First-principles data

r2SCAN+rVV10 predicts that a shorted capacitor of wurtzite GaN (0001) between Ir(111) electrodes (8 cation planes thick, fcc Ir strained to fit the film, abrupt single-domain model, at the interface that the polarization points toward) (remark: not checked against measurements; the film reconstructed here) has an areal density of contacts from the film's Ga to the electrode's Ir of 26.6 per nm², a shortest length of contacts from the film's Ga to the electrode's Ir of 2.48 Å and a mean length of contacts from the film's Ga to the electrode's Ir of 2.77 Å.